Calculated properties

Calculations on the reaction N-H* + Hf(MeCp)2Me(OMe) → N-Hf(MeCp)2Me* + MeOH (Hf(MeCp)2Me(OMe) = methoxo(methyl)bis(methylcyclopentadienyl)hafnium) at a full inhibitor layer of acetic acid (bound by AcOH + NH2* → C2H3O2* + NH3; 4.3 per nm²) on non-crystalline Si3N4 with 4.3 surface NH2 and 4.3 surface NH per square nanometer (10 Pa gas pressure, 1.16 nm² cell) with transition-state theory on r²SCAN+rVV10 (remark: not checked against measurements; a spectator ligand has slipped on or left its metal; its edge-sharing tetrahedra may be unusually reactive; one patch of a glass that a learned potential made; the slab has a lower form; with estimated vibrations) yield an Arrhenius activation energy Ea with the adsorbed state as initial state, T = 250 °C of 2.30 eV, a log10(A / s⁻¹) for the reaction from the adsorbed state at 250 °C of 9.8, a log10 of the rate constant from the adsorbed state in s⁻¹ at 250 °C of -12.3, a log10(k_rev/s⁻¹) at 250 °C of 10.2, an Arrhenius desorption energy E_des of the gaseous product, T = 250 °C of 0.73 eV and a log10 of the pre-exponential factor for product desorption in s⁻¹ at 250 °C of 18.7. With transition-state theory on rev-vdW-DF2//r²SCAN+rVV10, we obtain for the reaction RuO4 → RuO3* + O* at a full inhibitor layer of methanethiol (bound by MeSH → CH3S* + ½ H2; 6.1 per nm²), less one molecule per cell, on Cu (111), bare (10 Pa gas pressure, 1.48 nm² cell) (remark: not checked against measurements; an unconfirmed saddle; the inhibitors move aside, over an unknown barrier; with estimated vibrations) an Arrhenius activation energy Ea with the adsorbed state as initial state, T = 250 °C of 0.95 eV, a log10 of the rate constant from the adsorbed state in s⁻¹ at 250 °C of 4.0, a log10(k_rev/s⁻¹) at 250 °C of 12.1 and a log10(forward TOF / s⁻¹) at 250 °C, without the back reaction of 3.8. With transition-state theory on r²SCAN+rVV10, we obtain for the reaction [C5HF6O2]* + Mo(CO)6 → [C5HF6O2]Mo(CO)5* + CO at a full inhibitor layer of hexafluoroacetylacetone (enol) (bound by Hhfac → C5HO2F6* + ½ H2; 2.0 per nm²) on bare W(110) (1.48 nm² cell, gas at 10 Pa) (remark: not checked against measurements; from a constrained structure, not a true saddle; the top may be a constrained point on the way into the layer; with estimated vibrations) an Arrhenius activation energy Ea with the adsorbed state as initial state, T = 250 °C of 0.85 eV, a log10(A / s⁻¹) for the reaction from the adsorbed state at 250 °C of 13.5, a log10 of the rate constant from the adsorbed state in s⁻¹ at 250 °C of 5.3, a log10(k_rev/s⁻¹) at 250 °C of 5.5 and a base-10 logarithm of the reactive sticking coefficient, 250 °C of -6.4. Calculations on the reaction Mo(C6H6)2 → C12H11Mo* + H* (by C-H scission) at a full inhibitor layer of acetic acid (bound by AcOH → C2H3O* + O* + ½ H2; 3.9 per nm²) on Mo (110), bare (10 Pa gas pressure, 1.54 nm² cell) with transition-state theory on optB88-vdW//r²SCAN+rVV10 (remark: not checked against measurements; the top may be a constrained point on the way into the layer; with estimated vibrations) yield an Arrhenius activation energy Ea with the adsorbed state as initial state, T = 250 °C of 2.24 eV, a log10 of the rate constant from the adsorbed state in s⁻¹ at 250 °C of -9.8 and a log10(k_rev/s⁻¹) at 250 °C of 7.2. Calculations on the reaction [CH3O3S]* + Ru(tmm)(CO)3 → [CH3O3S]Ru(tmm)(CO)2* + CO (Ru(tmm)(CO)3 = tricarbonyl(trimethylenemethane)ruthenium) at a full inhibitor layer of methanesulfonic acid (bound by MeSO3H → CH3SO3* + ½ H2; 5.7 per nm²), less one molecule per cell, on Ru (0001), bare (10 Pa gas pressure, 1.57 nm² cell) with transition-state theory on optB88-vdW//r²SCAN+rVV10 (remark: not checked against measurements; with estimated vibrations) yield an Arrhenius activation energy Ea with the adsorbed state as initial state, T = 250 °C of 1.29 eV, a log10 of the rate constant from the adsorbed state in s⁻¹ at 250 °C of 0.1, a log10(k_rev/s⁻¹) at 250 °C of 7.5, an Arrhenius desorption energy E_des of the gaseous product, T = 250 °C of 0.49 eV, a log10(k_des/s⁻¹) of the gaseous product at 250 °C of 9.9 and a base-10 logarithm of the reactive sticking coefficient, 250 °C of -11.0. With transition-state theory on HSE06-D3(BJ)//r²SCAN+rVV10, we obtain for the reaction O-H* + HfCl4 → O-HfCl3* + HCl at a full inhibitor layer of acetic acid (bound by AcOH + OH* → C2H3O2* + H2O; 0.7 per nm²) on methyl-terminated amorphous SiO2 with residual OH (2.8 Si-CH3 and 1.4 OH per nm²), a model of SiOCH (10 Pa gas pressure, 1.45 nm² cell) (remark: not checked against measurements; one patch of a glass that a learned potential made; the slab may have a lower form; with estimated vibrations) an Arrhenius activation energy Ea with the adsorbed state as initial state, T = 250 °C of 1.29 eV, a log10 of the rate constant from the adsorbed state in s⁻¹ at 250 °C of 0.7, a log10(k_rev/s⁻¹) at 250 °C of 9.3, an Arrhenius desorption energy E_des of the gaseous product, T = 250 °C of 0.18 eV, a log10(k_des/s⁻¹) of the gaseous product at 250 °C of 12.2 and a base-10 logarithm of the reactive sticking coefficient, 250 °C of -5.4. With transition-state theory on rev-vdW-DF2//r²SCAN+rVV10, we obtain for the reaction Ru(dmbd)(CO)3 → Ru(dmbd)(CO)2* + CO* (Ru(dmbd)(CO)3 = tricarbonyl(2,3-dimethylbutadiene)ruthenium) at a full inhibitor layer of acetylacetone (enol) (bound by Hacac → C5H7O2* + ½ H2; 3.4 per nm²) on bare TiN(100) (1.78 nm² cell, gas at 10 Pa) (remark: not checked against measurements; from a constrained structure, not a true saddle; its electronic state is in doubt; with estimated vibrations) an Arrhenius activation energy Ea with the adsorbed state as initial state, T = 250 °C of 3.98 eV and a log10 of the rate constant from the adsorbed state in s⁻¹ at 250 °C of -26.6. With transition-state theory on r²SCAN+rVV10, we obtain for the reaction O-H* + HfCl4 → O-HfCl3* + HCl at a full inhibitor layer of aniline (bound by aniline + OH* → C6H6N* + H2O; 3.6 per nm²), less one molecule per cell, on wz-CoO(0001) with 5.7 bridging OH nm⁻², as a model of the native oxide on cobalt (10 Pa gas pressure, 1.40 nm² cell) (remark: not checked against measurements; from a constrained structure, not a true saddle; the true top may be higher; with estimated vibrations) an Arrhenius activation energy Ea with the adsorbed state as initial state, T = 250 °C of 1.10 eV, a log10(A / s⁻¹) for the reaction from the adsorbed state at 250 °C of 13.1, a log10 of the rate constant from the adsorbed state in s⁻¹ at 250 °C of 2.6 and a base-10 logarithm of the reactive sticking coefficient, 250 °C of 0.0.